Simulation summary

Formula; Space group; System; Method; Remark; E_a for diffusion, equilibrium c_v, Sc-rich [eV]; E_a for diffusion, equilibrium c_v, Al-rich [eV]
ScAl; Pm-3m, #221; vacancy-mediated Na diffusion, substitutional on the Al site, paired with an Al vacancy, chemical potentials limited by the elemental phases or spontaneous vacancy formation, competing compounds neglected; RPBE on r2SCAN geometries; "the same calculation in r2SCAN missed its lab check; the whole cell distorts, so it may depend on the cell's size; an upper bound; diffusion in real samples may be far faster"; 2.93; 3.80